Computed values

Crystal  Case  Theory  Remark  Percent change in the distance between cation planes 7 and 8 with respect to the bulk (counting from the side with the higher vacuum level) [%]
free-standing (110) slab of monoclinic (P21/c) Hf$_{0.5}$Zr$_{0.5}$O$_2$ with 8 cation layers  ordering: alternating Hf/Zr planes, surface substitution: O → 2 F, substitutions per face per cell: 2, cell area: 38 Å²  r2SCAN+rVV10  not checked against measurements  3.9